Simulation summary

Compound & Symmetry & System & Method & Remark & Result \\
\hline
In$_{2}$SeS & C2/m, #12 & 2D sheet, 1 layer & LAK & - & ionisation energy 5.85 eV \\
GaAlN$_{2}$ & Pmn2$_{1}$, #31 & (100) surface, 9.5 Å film & GGA-PBE & - & conduction band minimum below the vacuum level 3.53 eV \\
cuprite-type Ag$_{2}$O & - & F atom occupying an O lattice site (F$_\text{O}$), 1 in 8 & r²SCAN & - & cell parameter a 4.802 Å; average bond length at the dopant site (4 nearest neighbors) 2.213 Å; relative variation of the volume per atom 3.063 % \\
SiC & Cm & - & Tersoff (force field) & - & mixing energy relative to Si and C in the C2/m structure -407.9 meV/atom \\
BiSbI6 & R3 & - & r²SCAN+D3(BJ) & - & electron effective mass 0.54 m_e \\
Al$_{5}$InGa$_{2}$P$_{2}$As$_{6}$ & Pm, #6 & - & GFN1-xTB (tight binding) & - & G$_{Hill}$ 28.40 GPa; VRH Young's modulus 74.36 GPa; maximum phonon frequency at Γ (simulation cell) 418.7 cm⁻¹; Poisson's ratio from the Hill-averaged bulk and shear moduli 0.309; Vickers hardness predicted by an empirical model 4.288 GPa; longitudinal wave velocity of the polycrystalline aggregate 4.967 km/s \\
TaNbP$_{2}$ & Imm2, #44 & - & GGA-PBE & without LO-TO splitting & maximum zone-center phonon frequency (no LO-TO splitting) 390 cm⁻¹ \\
LiAlSe2 & I-42d & - & PET-OMAD-S (machine-learned potential) & - & ΔH$_{f}$ -1.05 eV atom⁻¹ \\